Calculated properties

Q: What does r²SCAN give for ZrAl5 (No. 65) (remark: elastically unstable)?
A: The mass per unit volume is 3.71 g/cc.

Task: estimate the r²SCAN result for ScRhPdZn (No. 216).
Answer: mass per unit volume 8.76 g/cc

Task: estimate the r²SCAN result for BiP3O9 (C2221).
Answer: mass per unit volume 4.26 g/cc

Q: What does r²SCAN give for Pd5In2Sn (No. 139)?
A: The mass per unit volume is 10.9 g/cc.

Task: estimate the r²SCAN result for Sc4RuIn (C2/c).
Answer: mass per unit volume 4.78 g/cc

Q: What does r2SCAN+rVV10 give for HfS2 (hafnium disulfide) (No. 194) (remark: elastically unstable)?
A: The mass per unit volume is 5.47 g/cc.
In the lab, HfS2 (hexagonal, P-3m1) shows a density of 6.03 g/cm³ (theoretical density).

Q: What does r²SCAN give for Sr3Sn2Ge2 (No. 71)?
A: The mass per unit volume is 4.97 g/cc.

Q: What does r²SCAN give for Ag2InGa3 (R-3m)?
A: The mass per unit volume is 7.88 g/cc.

Task: estimate the r²SCAN result for La2Rh4PdGe3 (P-4m2).
Answer: mass per unit volume 9.03 g/cc

Task: estimate the r²SCAN result for YCrPt6 (No. 123).
Answer: mass per unit volume 17 g/cc

Q: What does r2SCAN+rVV10 give for PtS2 (platinum disulfide) (No. 61)?
A: The mass per unit volume is 7.19 g/cc.
In experiments on PtS2 (hexagonal, P-3m1), the density is 7.66 g/cm³ (powder).

Q: What does r²SCAN give for K2AgCuF6 (No. 225)?
A: The mass per unit volume is 4.12 g/cc.

Task: estimate the r²SCAN result for SrSnO3 (strontium stannate) (No. 15) (remark: elastically unstable).
Answer: mass per unit volume 5.55 g/cc
As measured, SrSnO3 (perovskite, Pnma) has a density of 6.434 g/cm³ (from unit-cell volume).

Task: estimate the r²SCAN result for FeCo3 (No. 194).
Answer: mass per unit volume 8.73 g/cc

Q: What does r2SCAN+rVV10 give for VW2Te2Se4 (No. 156)?
A: The mass per unit volume is 7.99 g/cc.

Task: estimate the r²SCAN result for Pt5SiAs (No. 123).
Answer: mass per unit volume 16.4 g/cc

Task: estimate the r²SCAN result for YCuAs2 (No. 129).
Answer: mass per unit volume 6.70 g/cc

Q: What does r²SCAN give for Fe2Ni (P-3m1)?
A: The mass per unit volume is 8.18 g/cc.

Task: estimate the r2SCAN+rVV10 result for C26H20N2 (No. 5).
Answer: mass per unit volume 1.36 g/cc

Task: estimate the r²SCAN result for La2Pt4Zn3Ge (No. 115) (remark: elastically unstable).
Answer: mass per unit volume 11.3 g/cc

Task: estimate the r2SCAN+U result for NiV11O18 (No. 1).
Answer: mass per unit volume 4.98 g/cc

Q: What does r²SCAN give for La2Pd4PtSn3 (P-4m2)?
A: The mass per unit volume is 9.50 g/cc.

Task: estimate the r2SCAN+rVV10 result for Tl2TcBr6 (No. 225).
Answer: mass per unit volume 6.12 g/cc

Task: estimate the r²SCAN result for LaAu8Al4 (No. 139).
Answer: mass per unit volume 12.9 g/cc